DFT results

r2SCAN predicts that Mg2YIn5O2 [I4/mmm] (remark: doubtful: the cell and its end members may not have kept one structure) has an energy of mixing from MgY3O and MgIn3O in the Pm-3m structure of -151.1 meV/atom.

PBEsol predicts that Cs₂SrPbBi₂ [P4̄m2, No. 115] has a density of states within about 0.2 eV of the Fermi level of 0.250 states/eV per atom, a shear modulus (Hill average) of 5.02 GPa, a Young's modulus (Hill average) of 13.62 GPa, an elastic constant C11 of 24.92 GPa, an elastic constant C12 of 10.34 GPa and an elastic constant C13 of 12.60 GPa.

PBEsol predicts that BaCoRhGe₂ [I4̄m2, No. 119] (remark: without LO-TO splitting) has a top optical phonon of 289 cm-1.

MACE-MPA-0 (machine-learned potential) predicts that YTiO [P4/nmm, No. 129] (remark: without LO-TO splitting) has a top optical phonon of 306 cm-1.

PBEsol+DMFT predicts that NiCo [Pm-3m] has a largest lasting moment of a d shell in the paramagnet of 1.588 μB and a largest instantaneous moment of a d shell of 1.846 μB.

r2SCAN gives In2Ga2AsSbP2 [Pm] a density of 5.087 g/cm³, a mean distance to the nearest neighbour of 2.463 Å, a lattice constant a of 6.816 Å, a lattice constant b of 4.167 Å, a lattice constant c of 7.215 Å and a β of the conventional cell of 90.18 °.

PBEsol gives Rb₃RhF₆ [R3̄, No. 148] an energy of formation of -2.4 eV/atom.

DD-RSH-CAM gives ordered Sc₀.₅Al₀.₅N [Pmmn, No. 59] (uniaxially strained by +3% along [100], zero transverse strain) a calculated smallest direct gap of 2.430 eV.

r2SCAN+SOC gives LaMgPtGe₂ [I4̄m2, No. 119] a calculated band gap of 0.0 eV.

GLLB-SC gives BaSr₂Sb₂ [P3̄m1, No. 164] a calculated smallest direct gap of 1.736 eV.

PBEsol gives half-Heusler ScAuPb a volume of 23 Å³/atom.

PBEsol+SOC gives TiFeIrZn [F-43m] a net moment of 0.2 μB/atom.

PBEsol gives CuZr2Sb3 [P-4m2] a density of states within about 0.2 eV of the Fermi level of 0.586 states/eV per atom, a shear modulus (Hill average) of 50.35 GPa, a Young's modulus (Hill average) of 130.0 GPa, an elastic constant C11 of 157.6 GPa, an elastic constant C12 of 78.62 GPa and an elastic constant C13 of 72.15 GPa.

PBEsol gives V₃B₄ [Immm, No. 71] (ε_[100] = +1%, uniaxial) a density of states within about 0.2 eV of the Fermi level of 0.402 states/eV per atom, an energy relative to the unstrained cell of 1.564 meV/atom and a uniaxial stress, positive in tension of 5.970 GPa.

EAM (force field) gives Ni5Ag [P4/mmm] a shear modulus (Hill average) of 52.90 GPa, a Young's modulus (Hill average) of 140.0 GPa, an elastic constant C11 of 227.8 GPa, an elastic constant C12 of 61.11 GPa, an elastic constant C13 of 111.7 GPa and an elastic constant C33 of 166.1 GPa.

r2SCAN+D3(BJ) predicts that TaNbCS₂ [C2/m, No. 12] (at the lattice parameters of TaNbCSe₂) has a density of states within about 0.2 eV of the Fermi level of 0.285 states/eV per atom.